- GeO2 (space group C2/m), (100) surface, 13.7 Å film: DFT-PBEsol ionisation energy 8.43 eV
- BiAsSe (space group Pnma), (110) surface, 7.0 Å film: r²SCAN+D3(BJ)-ATM+SOC ionisation energy 4.84 eV
- ordered In0.25Ga0.75Se (space group P2/m), two-dimensional structure, 2 layers: r²SCAN+D4 ionisation energy 5.77 eV
- SiSSe (space group P21/c), sheet, 2 layers: r²SCAN+D3(BJ) ionisation energy 6.44 eV
- orthorhombic LaYO3 (space group Pnma), (100) surface, 6.0 Å film: DFT-PBEsol ionisation energy 5.20 eV
- RhPCl2, Te(P) center in a sheet, 1 in 9: DFT-PBEsol (remark: doubtful: the cell isn't fully relaxed) ionisation energy 5.51 eV
- BaAg2HfSe4 (space group I222), (001) face, 8.5 Å film: DFT-HSE06 ionisation energy 5.92 eV
- HfZrTi2S8 (space group C2/m), two-dimensional structure, 2 layers: r²SCAN+D3(BJ) ionisation energy 6.41 eV
- Pb2Ti3O8 (space group C2/m), (110) face, 16.0 Å film: r²SCAN+rVV10 ionisation energy 5.42 eV
- ZrSnSe4 (space group Imm2), two-dimensional structure, 2 layers: r²SCAN+rVV10 (remark: doubtful) ionisation energy 5.70 eV
- GaAlAsSb (space group Pmm2), (100) face, 14.6 Å film: WC ionisation energy 4.57 eV
- In2Ga2S3Se (space group Cm), two-dimensional structure, 2 layers: HSE06@PBE (remark: doubtful) ionisation energy 6.49 eV
- CdAlAsSe (space group R3m), (11-20) face, 8.2 Å film: PBEsol+D3(BJ) ionisation energy 5.62 eV
- Y2SSe2 (space group Immm), (010) surface, 8.4 Å film: DFT-r2SCAN ionisation energy 5.56 eV
- Y2Ti2O5S2 (space group I4/mmm), (101) face, 11.1 Å film: EV93 ionisation energy 4.47 eV
- In2SnTeO8 (space group Cmmm), (010) face, 7.0 Å film: DFT-PBEsol ionisation energy 7.57 eV
- Sb4S2SeTe3 (space group Cm), two-dimensional structure, 2 layers: rVV10 (remark: doubtful) ionisation energy 6.07 eV
- WMo2S5Te (space group Cm), two-dimensional structure, 1 layer: vdW-DF-cx (remark: doubtful) ionisation energy 5.20 eV
- HgPF6Br (space group P1), sheet, 1 layer: vdW-DF3-opt2 (remark: doubtful) ionisation energy 10.23 eV
- Pb2Sn2SeTe3 (space group C2/m), (100) face, 21.8 Å film: r²SCAN+rVV10+SOC ionisation energy 4.70 eV
- Li2BaCaP2 (space group P-3m1), (11-20) surface, 11.0 Å film: sX-LDA ionisation energy 3.72 eV
- FeAsSe (space group P2_1/c), (010) face, 5.8 Å film: HLE16 ionisation energy 5.95 eV
- Bi3AsSe3 (space group P21/m), (010) surface, 8.4 Å film: DFT-r2SCAN ionisation energy 5.14 eV
- ordered Mg0.2Cd0.8S (space group I-4m2), (100) face, 6.2 Å film: DFT-r2SCAN ionisation energy 6.08 eV
- Sr2V2O7 (space group C2/m), (110) face, 11.8 Å film: DFT-HSE06 ionisation energy 7.13 eV
- ordered MoS1.5Te0.5 (space group C2/m), two-dimensional structure, 1 layer: rVV10 (remark: doubtful) ionisation energy 5.10 eV
- Au2BrI, sheet: WC (remark: doubtful) ionisation energy 4.50 eV
- AsS2, V(S)^{×} center (next to 1 S) in a sheet, 30-atom cell: DFT-HSE06 ionisation energy 5.97 eV
- BaZn2Sb2 (space group Pnma), (010) face, 9.0 Å film: DFT-PBEsol ionisation energy 3.80 eV
- Bi3SbGa2Te9 (space group Cm), two-dimensional structure, 2 layers: MS1 (remark: doubtful) ionisation energy 4.95 eV
- Rb2LiIrH6 (space group P-3m1), (11-20) surface, 11.8 Å film: WC ionisation energy 4.03 eV
- In2Ga2P3As, (11-20) film, about 10 Å thick (on the ordered crystal's own axes), with N for the outermost As: DFT-PBEsol ionisation energy 5.16 eV